With MACE-MPA-0 (machine-learned potential), we obtain for Li2ReSe3 (R-3c) a shear modulus (VRH average) of 36.35 GPa, a polycrystalline Young's modulus (Hill) of 90.45 GPa, an elastic constant C11 of 99.39 GPa, an elastic constant C12 of 37.16 GPa, an elastic constant C13 of 40.16 GPa and an elastic constant C33 of 96.39 GPa. Calculations on 2H-Si (-2.4% (11-20) biaxial strain) with Stillinger-Weber (force field) yield a strain energy of 13.23 meV atom⁻¹ and a half-trace of the in-plane stress tensor (compression negative) of -4.446 GPa. Calculations on Ag2InO4 (I41/a) with TASK yield a near-Fermi-level density of states (DOS, window half-width ≈ 0.4 eV) of 0.478 states/eV per atom. With DFT (PBEsol), we obtain for RbMgAs (P4/nmm) an enthalpy of formation of -0.7 eV atom⁻¹. Calculations on Ag2CuSiSe4 (I-42m) with DFT (PBEsol) yield a near-Fermi-level density of states (DOS, window half-width ≈ 0.2 eV) of 0.603 states/eV per atom, a shear modulus (VRH average) of 11.89 GPa, a polycrystalline Young's modulus (Hill) of 33.70 GPa, an elastic constant C11 of 70.15 GPa, an elastic constant C12 of 60.18 GPa and an elastic constant C13 of 67.38 GPa. With r2SCAN meta-GGA, we obtain for Sc4Te3Se (Pm-3m) (Imma order with 50% unlike pairs) a mean atomic volume of 24 Å3/atom. With PET-OMat-S (machine-learned potential), we obtain for Au4S3 (I41/amd) an enthalpy of formation of 0.0 eV atom⁻¹. With HSE06+D3(BJ), we obtain for C4Cl4S3 (P-1) a calculated E_gap of 3.0 eV.